We ran DFT (r2SCAN) on BaIn [Pm-3m] (NM calculation) and found that its atomic volume is 38.8 Å^3/atom.
We ran DFT (PBEsol) on YHfN2(10-17) [R-3m] and found that its surface formation energy is 1.92 J/m2.
When β-diniobium carbide(21-31) is calculated with DFT (r2SCAN), the work function φ is 3.70 eV.
When SrCaSb [I4/mmm] is calculated with r2SCAN+rVV10, the bulk modulus is 36 GPa.
We ran a learned potential (on structures that it relaxed and DFT didn't) on Ga3SiCN3 [Pm] (ion: Cu, by: interstitial, directions: 1) and found that its MLIP migration barrier of interstitial Cu along the lowest-energy path is 1.229 eV.
When Mg2TeO5 [Cmcm] is calculated with DFT (r2SCAN), the volumetric mass density is 4.39 g/cm^3, the energy relative to competing phases is 45 meV per atom and the cohesive energy per atom is 4.57 eV/atom.
When the dilute limit of Os doping in yttrium disilicide (YSi2) [P6/mmm] is calculated with DFT (r2SCAN), the enthalpy of solution of Os is -1.64 eV, the heat of solution of osmium at its solubility limit is -0.18 eV and the volume change per Os solute atom is -0.2 Å3.
We ran an optimally tuned hybrid with spin-orbit coupling on β-yttrium disilicate and found that its calculated band gap is 8.11 eV.